First-principles data

## amorphous InGaZnO$_4$ generated with a cooling rate of 270 K/ps, Zn atom (bonded to 4 O; to 3 O without the defect; 3.22 Å from the defect) at an O vacancy (charge 0; the missing O was bonded to 2 In and 1 Ga; nearest metals Ga at 1.1 Å, In at 2.0 Å, In at 3.0 Å, Zn at 3.2 Å and In at 3.6 Å)
r2SCAN results
remark: such values missed their lab check; a learned potential made the glass; includes a lasting rearrangement of the glass
quadrupole coupling C_Q of ⁶⁷Zn: 11.9 MHz
field-gradient asymmetry η: 0.12